Computed values

tetragonal V<sub>5</sub>W<sub>2</sub>Cr(100) surface (space group #139), 4.2 Å film by DFT-PBEsol (remark: doubtful) -> DOS within ~0.2 eV of E<sub>F</sub> 1.596 states/eV per atom
orthorhombic IrB<sub>2</sub>(100) surface (space group #59), 7.8 Å film by DFT-PBEsol -> DOS within ~0.2 eV of E<sub>F</sub> 0.232 states/eV per atom
tetragonal La<sub>4</sub>Sc (space group #139) by DFT-PBEsol -> DOS within ~0.2 eV of E<sub>F</sub> 1.537 states/eV per atom, G<sub>H</sub> 21.24 GPa, Hill-averaged Young's modulus 51.69 GPa, C<sub>11</sub> 64.24 GPa, C<sub>12</sub> 4.18 GPa, C<sub>13</sub> 22.68 GPa
tetragonal VO (space group #129) by WC -> DOS within ~0.2 eV of E<sub>F</sub> 0.759 states/eV per atom, ⟨v<sub>F</sub>⟩ 3.385 10⁵ m/s